formula; symmetry; functional; atomic volume [A^3/atom]
WTiS3Te; P3m1; r2SCAN+D3(BJ); 20.5
rhombohedral ordered ZnSe0.4Te0.6; R3m, No. 160; DFT-PBE; 27.1
cubic LiScIr4O8; F-43m, No. 216; DFT-PBE; 12.1
rhombohedral ordered In0.5Ga0.5AlSe3; R3, No. 146; MACE-MPA-0 (machine-learned potential); 22.5